Simulation summary

When interstitial H in amorphous InGaZnO4 of low density (5.53 g/cm³) (168-atom sample no. 1) is calculated with HSE06 (relaxed in HSE06) + transition-state theory with r²SCAN prefactors (remark: a learned potential made the glass; the activation energy is too high, to judge by measurements; the highest saddle's energy is only estimated), the log₁₀ D$_{q}$ (cm² s⁻¹), q = +1, at 100 °C is -16.5, the log₁₀ D$_{q}$ (cm² s⁻¹), q = +1, at 200 °C is -13.2, the log₁₀ D$_{q}$ (cm² s⁻¹), q = +1, at 300 °C is -11.1 and the log₁₀ D$_{q}$ (cm² s⁻¹), q = +1, at 400 °C is -9.6.